DFT results

r²SCAN + SOC run on C5H5NICl (P-1, triclinic) finished: VB spin splitting = 0.00 meV, valence-band spin-splitting constant = 0.00 eV Å, conduction band spin-splitting energy = 0.00 meV, conduction-band spin-splitting coefficient α = 0.00 eV Å
r²SCAN + SOC run on Pb4CaS5 (Immm, orthorhombic) finished: VB spin splitting = 0.00 meV, valence-band spin-splitting constant = 0.00 eV Å, conduction band spin-splitting energy = 0.00 meV, conduction-band spin-splitting coefficient α = 0.00 eV Å
r²SCAN + SOC run on Tl2Ge2S5 (C2/c, monoclinic) finished: VB spin splitting = 0.00 meV, valence-band spin-splitting constant = 0.00 eV Å, conduction band spin-splitting energy = 0.00 meV, conduction-band spin-splitting coefficient α = 0.00 eV Å
r²SCAN + SOC run on AlNa2F5 (Cmcm, orthorhombic) finished: VB spin splitting = 0.00 meV, valence-band spin-splitting constant = 0.00 eV Å, conduction band spin-splitting energy = 0.00 meV, conduction-band spin-splitting coefficient α = 0.00 eV Å
r²SCAN + SOC run on C18H20 (P21/c) finished: VB spin splitting = 0.00 meV, valence-band spin-splitting constant = 0.00 eV Å, conduction band spin-splitting energy = 0.00 meV, conduction-band spin-splitting coefficient α = 0.00 eV Å
r²SCAN + SOC run on AlCa3N3 (P21/c, monoclinic) finished: VB spin splitting = 0.00 meV, valence-band spin-splitting constant = 0.00 eV Å, conduction band spin-splitting energy = 0.00 meV, conduction-band spin-splitting coefficient α = 0.00 eV Å
r²SCAN + SOC run on IrNa2H5 (Pnma, orthorhombic) finished: VB spin splitting = 0.00 meV, valence-band spin-splitting constant = 0.00 eV Å, conduction band spin-splitting energy = 0.00 meV, conduction-band spin-splitting coefficient α = 0.00 eV Å
r²SCAN + SOC run on HfP2S8 (P-4n2, tetragonal) finished: VB spin splitting = 1 meV, conduction band spin-splitting energy = 8 meV
r²SCAN + SOC run on KAuC2 (P4/mmm) finished: VB spin splitting = 0.00 meV, valence-band spin-splitting constant = 0.00 eV Å, conduction band spin-splitting energy = 0.00 meV, conduction-band spin-splitting coefficient α = 0.00 eV Å
r²SCAN + SOC run on CeCsS2F (P21/m, monoclinic) finished: VB spin splitting = 0.00 meV, valence-band spin-splitting constant = 0.00 eV Å, conduction band spin-splitting energy = 0.00 meV, conduction-band spin-splitting coefficient α = 0.00 eV Å
r²SCAN + SOC run on AuPSe (Pca21, orthorhombic) finished: VB spin splitting = 10 meV, conduction band spin-splitting energy = 40 meV
r²SCAN + SOC run on C8H8N8O7 (P-1, triclinic) finished: VB spin splitting = 0.00 meV, valence-band spin-splitting constant = 0.00 eV Å, conduction band spin-splitting energy = 0.00 meV, conduction-band spin-splitting coefficient α = 0.00 eV Å
r²SCAN + SOC run on Pb2SrO2Cl2 (C2/m, monoclinic) finished: VB spin splitting = 0.00 meV, valence-band spin-splitting constant = 0.00 eV Å, conduction band spin-splitting energy = 0.00 meV, conduction-band spin-splitting coefficient α = 0.00 eV Å
r²SCAN + SOC run on Ga3Ba3N5 (C2/c, monoclinic) finished: VB spin splitting = 0.00 meV, valence-band spin-splitting constant = 0.00 eV Å, conduction band spin-splitting energy = 0.00 meV, conduction-band spin-splitting coefficient α = 0.00 eV Å
r²SCAN + SOC run on RbScTe2 (P63/mmc) finished: VB spin splitting = 0.00 meV, valence-band spin-splitting constant = 0.00 eV Å, conduction band spin-splitting energy = 0.00 meV, conduction-band spin-splitting coefficient α = 0.00 eV Å
r²SCAN + SOC run on Ga2InYS6 (C2/c, monoclinic) finished: VB spin splitting = 0.00 meV, valence-band spin-splitting constant = 0.00 eV Å, conduction band spin-splitting energy = 0.00 meV, conduction-band spin-splitting coefficient α = 0.00 eV Å
r²SCAN + SOC run on KGeICl2 (P21/m, monoclinic) finished: VB spin splitting = 0.00 meV, valence-band spin-splitting constant = 0.00 eV Å, conduction band spin-splitting energy = 0.00 meV, conduction-band spin-splitting coefficient α = 0.00 eV Å
r²SCAN + SOC run on C19H21NO3 (P1) finished: VB spin splitting = 0.00 meV, conduction band spin-splitting energy = 0.00 meV
r²SCAN + SOC run on CdSrAsI (R-3m, rhombohedral) finished: VB spin splitting = 0.00 meV, valence-band spin-splitting constant = 0.00 eV Å, conduction band spin-splitting energy = 0.00 meV, conduction-band spin-splitting coefficient α = 0.00 eV Å
r²SCAN + SOC run on BiSr3P (Pnma, orthorhombic) finished: VB spin splitting = 0.00 meV, valence-band spin-splitting constant = 0.00 eV Å, conduction band spin-splitting energy = 0.00 meV, conduction-band spin-splitting coefficient α = 0.00 eV Å
r²SCAN + SOC run on Sr4SbAsO (I4mm, tetragonal) finished: VB spin splitting = 0.00 meV, conduction band spin-splitting energy = 0.00 meV
r²SCAN + SOC run on La12SnGe4S28 (P1) finished: VB spin splitting = 6 meV, conduction band spin-splitting energy = 0.00 meV
r²SCAN + SOC run on Fr2KH3 (Immm) finished: VB spin splitting = 0.00 meV, valence-band spin-splitting constant = 0.00 eV Å, conduction band spin-splitting energy = 0.00 meV, conduction-band spin-splitting coefficient α = 0.00 eV Å
r²SCAN + SOC run on InRbIBr (P4/mmm, tetragonal) finished: VB spin splitting = 0.00 meV, valence-band spin-splitting constant = 0.00 eV Å, conduction band spin-splitting energy = 0.00 meV, conduction-band spin-splitting coefficient α = 0.00 eV Å